Simulation summary

compound & space group & case & method & remark & ionization potential [eV] \\
\hline
BN & Fmm2 & sheet, 3 layers & HSE06@PBE & - & 6.51 \\
monoclinic WMo2S6 & Cm & two-dimensional structure, 2 layers thick & HSE06@PBE & doubtful & 5.51 \\
rhombohedral GaAlO3 & R3m & two-dimensional structure, 1-layer-thick film & r2SCAN+D3(BJ) & doubtful & 8.86 \\
(11-20) rhombohedral ordered AlP0.5As0.5 surface & R3m & d_slab = 13.9 Å & DFT-PBEsol & - & 5.47 \\
β-Ga2O3 & C2/m & (110) surface, 6.0 Å film & DFT-PBEsol & doubtful: the cells may differ in a second way, such as a distortion that only some of them made, so their differences needn't come from the stated change & 7.31 \\
(010) monoclinic InGa2Al2As5 surface & Cm & d_slab = 4.1 Å & DFT-r2SCAN & - & 5.62 \\
(100) tetragonal strontium hafnate surface & - & d_slab = 5.8 Å & DFT-PBE & - & 5.28 \\
(001) orthorhombic SZO surface & Pnma & d_slab = 11.7 Å & DFT-PBE & - & 5.72 \\